DFT results

Pd5In2Sb (#139) was studied in r2SCAN, where its main component Vzz of the EFG tensor at In equals -0.43 ×10²¹ V/m², its η of the EFG at In equals 0.00, its size of the In NMR quadrupolar coupling CQ equals 8.00 MHz, its highest NQR transition frequency for In equals 1.33 MHz, its main component Vzz of the EFG tensor at Sb equals 5.71 ×10²¹ V/m² and its η of the EFG at Sb equals 0.00.

Sr8AsP3Cl4 (#166) was studied in r2SCAN+rVV10, where its main component Vzz of the EFG tensor at As equals 4.76 ×10²¹ V/m², its η of the EFG at As equals 0.00, its size of the As NMR quadrupolar coupling CQ equals 35.8 MHz, its highest NQR transition frequency for As equals 17.9 MHz, its main component Vzz of the EFG tensor at P equals 2.00 ×10²¹ V/m² and its η of the EFG at P equals 0.13.

Within r2SCAN, TaCo2Cu (#123) is found to have a main component Vzz of the EFG tensor at Ta of -0.40 ×10²¹ V/m², a η of the EFG at Ta of 0.00, a size of the Ta NMR quadrupolar coupling CQ of 30.9 MHz, a highest NQR transition frequency for Ta of 6.62 MHz, a main component Vzz of the EFG tensor at Co of -2.89 ×10²¹ V/m² and a η of the EFG at Co of 0.30.

Within r2SCAN, Ba2LaIn3 (#65) is found to have a main component Vzz of the EFG tensor at La of -4.27 ×10²¹ V/m², a η of the EFG at La of 0.60, a size of the La NMR quadrupolar coupling CQ of 21.3 MHz and a highest NQR transition frequency for La of 4.39 MHz.

Within r2SCAN, La2AgAl (Pmm2) is found to have a main component Vzz of the EFG tensor at Ag of 5.64 ×10²¹ V/m², a η of the EFG at Ag of 0.15, a main component Vzz of the EFG tensor at Al of 1.31 ×10²¹ V/m², a η of the EFG at Al of 0.31, a size of the Al NMR quadrupolar coupling CQ of 4.64 MHz and a highest NQR transition frequency for Al of 1.37 MHz.

K3Cu2Br2Cl5 (#139) was studied in r2SCAN+U+rVV10, where its main component Vzz of the EFG tensor at Cu equals 6.75 ×10²¹ V/m², its η of the EFG at Cu equals 0.00, its size of the Cu NMR quadrupolar coupling CQ equals 35.9 MHz, its highest NQR transition frequency for Cu equals 18.0 MHz, its main component Vzz of the EFG tensor at Br equals 26.9 ×10²¹ V/m² and its η of the EFG at Br equals 0.00.

CuAl2Se4 (I-42m) was studied in r2SCAN, where its main component Vzz of the EFG tensor at Cu equals 1.36 ×10²¹ V/m², its η of the EFG at Cu equals 0.00, its size of the Cu NMR quadrupolar coupling CQ equals 7.22 MHz, its highest NQR transition frequency for Cu equals 3.61 MHz, its main component Vzz of the EFG tensor at Al equals -0.23 ×10²¹ V/m² and its η of the EFG at Al equals 0.00.

Ca6RhPt (Amm2) was studied in r2SCAN+rVV10, where its main component Vzz of the EFG tensor at Rh equals 2.24 ×10²¹ V/m² and its η of the EFG at Rh equals 0.13.

Within r2SCAN, CaAlSi2 (#164) is found to have a main component Vzz of the EFG tensor at Ca of 0.60 ×10²¹ V/m², a η of the EFG at Ca of 0.00, a size of the Ca NMR quadrupolar coupling CQ of 0.590 MHz, a highest NQR transition frequency for Ca of 0.126 MHz, a main component Vzz of the EFG tensor at Al of 0.83 ×10²¹ V/m² and a η of the EFG at Al of 0.00.

Within r2SCAN+rVV10, Rb4NpSe5 (I4) is found to have a main component Vzz of the EFG tensor at Rb of 3.46 ×10²¹ V/m², a η of the EFG at Rb of 0.49, a size of the Rb NMR quadrupolar coupling CQ of 11.2 MHz and a highest NQR transition frequency for Rb of 5.81 MHz.

C14H6CrO6S (#2) was studied in r2SCAN+rVV10, where its main component Vzz of the EFG tensor at Cr equals 4.34 ×10²¹ V/m², its η of the EFG at Cr equals 0.10, its size of the Cr NMR quadrupolar coupling CQ equals 15.7 MHz, its highest NQR transition frequency for Cr equals 7.88 MHz, its main component Vzz of the EFG tensor at S equals 15.7 ×10²¹ V/m² and its η of the EFG at S equals 0.53.

Tb5Zr3Ni16As12 (#189) was studied in r2SCAN, where its main component Vzz of the EFG tensor at Zr equals -4.25 ×10²¹ V/m², its η of the EFG at Zr equals 0.40, its size of the Zr NMR quadrupolar coupling CQ equals 18.1 MHz and its highest NQR transition frequency for Zr equals 5.27 MHz.